Calculated properties

crystal; system; method; remark; result
β-Si3N4(0001) terminated with 6.0 NH2 and 6.0 NH groups per nm²; "reaction N-AlMe(OiPr)* + N2H4 → N-Al(OiPr)(NHNH2)* + CH4 (co-reactant's ligand exchange; following N-H* + AlMe2(OiPr) → N-AlMe(OiPr)* + CH4; the grafted Al is bonded to one N and two NH2 of the surface), A_cell = 1.50 nm²"; transition-state theory on rev-vdW-DF2//r2SCAN+rVV10; "r2SCAN+rVV10 missed its lab check on barriers; a lower path may exist"; "log10 of the rate constant of crossing the barrier in s⁻¹ (from the adsorbed state, 300 °C) 3.4; log10 of the rate constant of crossing the barrier in s⁻¹ (from the adsorbed state, 400 °C) 4.9"
hydroxylated α-cristobalite SiO2(101) with 4.9 single silanols per nm²; "reaction O-Fe(iPr-amd)* + H2O + H2O → O-Fe(OH)* + HiPr-amd + H2O (co-reactant's ligand exchange; following O-H* + Fe(iPr-amd)2 → O-Fe(iPr-amd)* + HiPr-amd; the grafted Fe is bonded to one O and one OH of the surface; iPr-amd = N,N'-diisopropylacetamidinato), in-plane supercell area 1.63 nm²"; transition-state theory on RPBE//r2SCAN+rVV10; "r2SCAN+rVV10 missed its lab check on barriers; the products lie above the transition state"; "log10 of the rate constant of crossing the barrier in s⁻¹ (from the adsorbed state, 100 °C) 11.2; log10 of the rate constant of crossing the barrier in s⁻¹ (from the adsorbed state, 200 °C) 11.3; log10 of the rate constant of crossing the barrier in s⁻¹ (from the adsorbed state, 300 °C) 11.4; log10 of the rate constant of crossing the barrier in s⁻¹ (from the adsorbed state, 400 °C) 11.5"
hydrogen-passivated (2×1) reconstruction of the germanium (001) surface, outside the reaction site; "reaction SnH3* + H* → SnH2* + H2(g) (elimination from an adsorbed fragment; the group's H leaves with the other site's H) at the two atoms of one dimer (Ge-SnH3 and Ge-H), in-plane supercell area 2.56 nm²"; transition-state theory on HSE06-D3(BJ)//r2SCAN+rVV10 with a ωB97M-V cluster correction; not checked against measurements; "log10 of the rate constant of crossing the barrier in s⁻¹ (300 °C) -2.1; log10 of the rate constant of crossing the barrier in s⁻¹ (400 °C) 0.2; log10 of the rate constant of crossing the barrier in s⁻¹ (500 °C) 2.0"
otherwise clean silicon (001) surface with (2×1) terraces separated by rebonded SB steps; "reaction PH2* → PH* + H* (decomposition of an adsorbed fragment; the group's H moves to a surface Si atom that is three or more bonds from its site, and its P atom bonds to a surface Si atom that is bonded to its site) at two neighbouring rebonded atoms at a step's foot (Si-PH2 and Si-H), in-plane supercell area 4.73 nm²"; transition-state theory on rev-vdW-DF2//r2SCAN+rVV10; "r2SCAN+rVV10 missed its lab check on barriers; a bare dimer is flat rather than buckled in some state; a spin crossing wasn't calculated; its electronic state is in doubt; the steps were kept buckled, though a level form with spins is lower in some methods"; "log10 of the rate constant of crossing the barrier in s⁻¹ (400 °C) 5.2; log10 of the rate constant of crossing the barrier in s⁻¹ (600 °C) 7.0; log10 of the rate constant of crossing the barrier in s⁻¹ (800 °C) 8.1; log10 of the rate constant of crossing the barrier in s⁻¹ (1000 °C) 8.8"